DFT results

When hexagonal YZr3N4 (#194) is calculated with PET-OMAD-S (machine-learned potential), the incompressibility is 216 GPa.
We ran MACE-MPA-0 (machine-learned potential) on orthorhombic Zr3Hf2TiGe2P (#40) and found that its incompressibility is 152 GPa.
We ran DFT-LDA on rhombohedral In2BiS (#166) and found that its incompressibility is 60 GPa.
We ran PET-MAD-S 1.6 (machine-learned potential) on tetragonal Ba7Sc3N2 (#139) and found that its incompressibility is 21 GPa.